Calculated properties

## NaF$_{2}$, ultrathin sheet
SevenNet-l3i5 (machine-learned potential) results
enthalpy of formation: -1.67 eV/atom

## orthorhombic Ni$_{3}$Co$_{3}$Fe$_{2}$ (space group Fmmm)
PET-OMat-S (machine-learned potential) results
enthalpy of formation: -0.05 eV/atom

## monoclinic CuCo$_{7}$Ta$_{4}$ (space group C2/m)
MACE-MPA-0 (machine-learned potential) results
enthalpy of formation: -0.17 eV/atom

## orthorhombic TaTiSi$_{2}$ (space group Pmm2)
DFT (PBE) results
enthalpy of formation: -0.38 eV/atom